Calculated properties

Compound  Space group  Functional  Hill-averaged shear modulus G$_H$ [GPa]  Aggregate Young's modulus Y (VRH) [GPa]  Stiffness matrix element C11 [GPa]  Stiffness matrix element C12 [GPa]  Stiffness matrix element C13 [GPa]  Stiffness matrix element C33 [GPa]
MgP$_2$  #98  MACE-MPA-0 (machine-learned potential)  12.30  33.73  47.64  39.74  37.60  73.55
Ge$_2$Hf$_6$N  #162  PET-MAD-S 1.6 (machine-learned potential)  48.07  126.9  172.2  71.45  89.83  222.4